Simulation summary

Crystal, Symmetry, Case, Theory, "Shortest In–Si bond length, q = 0 [Å]", off-centre displacement of the In atom at charge 0 [Å], "Shortest In–Si bond length, q = -1 [Å]", off-centre displacement of the In atom at charge -1 [Å]
tetragonal GeSi3, P-4m2, "indium incorporated on the germanium sublattice, an ordered alloy", r²SCAN, 2.50, 0.03, 2.50, 0.00